Ag8Hg3HfSn3TcTe8Se8 in C2, #5; r2SCAN+rVV10; magnetic moment 0.00 μ_B/atom
CoTe3 in P2/m, #10, (10-1) face, no spin; r2SCAN+rVV10; γ_surf 0.36 J/m²
YbNi4Si in Cmmm, #65; DFT (PBEsol); K0 163 GPa
Bi2Ti2O7 in P212121; hybrid DFT (HSE06); computed minimum vertical gap between the valence and conduction bands 3.72 eV; vs lab value: Bi2Ti2O7 (pyrochlore, Fd-3m): band gap 2.8 eV (approximate)